DFT results

Q: What does PBEsol give for Br3 Cl2 Cs2 I1 Sn2 (Amm2) (remark: doubtful: the cell and its end members may not have kept one structure)?
A: The enthalpy of mixing ΔH_mix from the Amm2 end members Cs2Sn2Cl5I and Cs2Sn2Br5I is 2.691 meV atom⁻¹.

Q: What does HSE06 give for Br4 Cl1 Cs2 I1 Sn2 (Amm2) (remark: doubtful: the cell and its end members may not have kept one structure)?
A: The enthalpy of mixing ΔH_mix from the Amm2 end members Cs2Sn2Cl5I and Cs2Sn2Br5I is -0.676 meV atom⁻¹.

Task: estimate the SevenNet-l3i5 (machine-learned potential) result for Cs2Sn2Br2Cl3I (Amm2) (remark: doubtful: the cell and its end members may not have kept one structure).
Answer: enthalpy of mixing ΔH_mix from the Amm2 end members Cs2Sn2Cl5I and Cs2Sn2Br5I -2.980 meV atom⁻¹